Simulation summary

r2SCAN run on PtCoW2 (space group I4/mmm, tetragonal), (100) slab, 3.8 Å thick film finished: WF = 4.64 eV
r2SCAN+SOC run on SnAuPdSb (space group P3m1, trigonal), (11-20) slab, 4.2 Å thick film finished: WF = 4.28 eV
r2SCAN run on Al2NiPd6, (001) film, approximately 12 Å in thickness, {110}-oriented in the parent tetragonal frame, magnesium in place of the outermost aluminum (remark: doubtful) finished: WF = 4.38 eV
HSE12s run on YB4 (yttrium tetraboride) (space group P4/mbm, tetragonal), (101) slab, 3.5 Å thick film finished: WF = 4.11 eV [observed: YB4 (phase not stated): work function 3.2 eV (1530 to 1890 K, Richardson value, powder cathode on Ta after conditioning, thermionic emission)]
PBEsol run on NbSc2Si2 (space group P4/mbm, tetragonal), (101) slab, 13.0 Å thick film finished: WF = 3.69 eV
HSE06 run on Nb5W4Al (space group P4/mmm), (101) surface, 12.7 Å film finished: WF = 3.85 eV
r2SCAN run on Mg3WRh4 (space group I4/mmm), (100) surface, 10.9 Å film finished: WF = 4.44 eV
HSE06+D3(BJ) run on ScSbSe2Te (space group Cm, monoclinic), sheet, 3-layer (remark: doubtful) finished: WF = 4.33 eV
HISS run on CuNiMo (space group P-6m2, hexagonal), (11-20) slab, 8.2 Å thick film finished: WF = 4.69 eV
HSE06 run on Al3Pd2Sc3Si (space group P-62m, hexagonal), (10-10) slab, 6.1 Å thick film finished: WF = 3.53 eV
r2SCAN+rVV10 run on FeN2 (space group Pnnm), (010) surface, 11.4 Å film finished: WF = 3.84 eV
LDA run on CoPdNi3 (space group R3m), (11-20) surface, 6.3 Å film finished: WF = 4.65 eV
PBEsol run on Ru3Pt2Ni (space group P3m1), (11-20) surface, 6.8 Å film finished: WF = 4.91 eV
HISS run on IrGeSe, (001) film, ca. 14 Å thick, in the ordered crystal's own setting, outermost Se sites occupied by Te (remark: doubtful: this k-mesh is coarse for a metal) finished: WF = 4.75 eV
r2SCAN run on Pd2P (space group Fm-3m, cubic), (111) slab, 13.0 Å thick film finished: WF = 4.36 eV
HSE06 run on Sn2Zn2SrBa (space group P-3m1, trigonal), (11-20) slab, 6.9 Å thick film finished: WF = 3.56 eV
r2SCAN run on Ru4CoAl5 (space group P4/mmm), (110) surface, 8.3 Å film finished: WF = 4.80 eV
r2SCAN run on CuRuO4 (space group P21/c, monoclinic), (001) slab, 10.3 Å thick film finished: WF = 5.99 eV
r2SCAN run on AlAg (space group Fd-3m, cubic), (001) slab, 10.0 Å thick film finished: WF = 4.40 eV
PBEsol run on La2AsSe (space group I41/amd), (001) surface, 9.1 Å film finished: WF = 2.92 eV
PBEsol run on PdCuGa, (100) film, about 8 Å thick, with Li for the outermost Cu finished: WF = 3.66 eV
r2SCAN+rVV10 run on Mn5VNb4 (space group P4/mmm, tetragonal), (110) slab, 8.5 Å thick film (remark: doubtful: the cells may be in different spin or electronic states, so their differences needn't come from the stated change) finished: WF = 4.52 eV
r2SCAN+rVV10 run on MnRh2Sb (space group I4/mmm), (100) surface, 4.1 Å film finished: WF = 4.35 eV
HSE06 run on CsCl-type CaPd (space group Pm-3m), (110) surface, 12.3 Å film finished: WF = 3.04 eV